linear response in PBEsol gives SrAsH (Cmcm) an electron-phonon coupling constant λ of 0.74.

r2SCAN meta-GGA gives ThNbN3 (Pm-3m) a net magnetization of 0.0 μB/atom.

G0W0 with spin-orbit coupling gives NaNbS3 (Pna21) a calculated band gap E_g of 1.3 eV.

r2SCAN meta-GGA gives CaCu5-type lanthanum pentanickel a maximum phonon frequency ω_max at the Gamma point (no NAC) of 284 cm^-1, a minimum optical vibrational frequency of 77 cm^-1 and a frequency of La vibrating in phase with its periodic images of 103 cm^-1.